{"compound": "InGaZnO4 (amorphous)", "system": "O atom (bonded to 2 In and 1 Zn; 3.61 Å from the defect) at an O vacancy holding one H (charge -1; as H on metal; the missing O was bonded to 3 In and 1 Ga; nearest metals In at 2.1 Å, In at 2.3 Å, Ga at 2.4 Å, In at 2.6 Å and Ga at 3.7 Å)", "method": "HSE06 on r²SCAN geometries", "remark": "such values missed their lab check; a learned potential made the glass; metals trap two of the electrons, and in HSE06 such forms are almost never as stable as charge +1", "nuclear quadrupole coupling constant C_Q of ¹⁷O [MHz]": 4.03}
{"compound": "amorphous oxide with a metal composition of In:Ga:Zn = 3:1:1", "system": "O atom (bonded to 2 In, 1 Ga and 1 Zn at 1.86 to 2.24 Å), sample 2, generated by quenching, no defect introduced", "method": "r²SCAN", "remark": "such values missed their lab check; a learned potential made the glass", "nuclear quadrupole coupling constant C_Q of ¹⁷O [MHz]": -2.24, "EFG asymmetry parameter η": 0.71}
{"compound": "amorphous In-Ga-Zn oxide (In:Ga:Zn = 2:1:1)", "system": "O atom (bonded to 4 In; 2.78 Å from the defect) at an O vacancy (charge 0; the missing O was bonded to 4 In; nearest metals In at 1.9 Å, In at 2.2 Å, In at 2.6 Å, In at 2.7 Å and Zn at 3.2 Å)", "method": "r²SCAN", "remark": "such values missed their lab check; a learned potential made the glass", "nuclear quadrupole coupling constant C_Q of ¹⁷O [MHz]": -1.93, "EFG asymmetry parameter η": 0.71}
{"compound": "amorphous oxide of In and Zn in the atomic ratio 1:5", "system": "O atom (bonded to 1 In and 3 Zn; 3.68 Å from the defect) at an O vacancy (charge +2; the missing O was bonded to 4 Zn; nearest metals Zn at 1.7 Å, Zn at 2.1 Å, Zn at 2.9 Å, Zn at 2.9 Å and Zn at 3.0 Å)", "method": "HSE06 on r²SCAN geometries", "remark": "such values missed their lab check; a learned potential made the glass", "nuclear quadrupole coupling constant C_Q of ¹⁷O [MHz]": 4.51}